Crystal; Case; Functional; Remark; Bader charge of C (ground state) [e]; Bader charge of C (with the core hole, counting its charge) [e]; Adsorbate's gain of Bader electrons with the core hole (which overstates the charge transfer); Range of the initial-state C 1s shifts over the like atoms (highest less lowest) [eV]
low-cristobalite SiO2 (101) facet terminated by single silanols at 4.9/nm²; "C atom (in C6H18HfN3; bonded to 3 H and N; one of 2 alike) of the adsorbed product of the step O-Hf(NEtMe)3* + NH3 → O-Hf(NH2)(NEtMe)2* + HNEtMe (earlier: Hf(NEtMe)4 binds at O-H and loses NEtMe as HNEtMe), coverage 0.61 per nm²"; r²SCAN on r²SCAN+rVV10 geometries; the product may have lower forms; 0.38; -0.74; 0.09; 0.32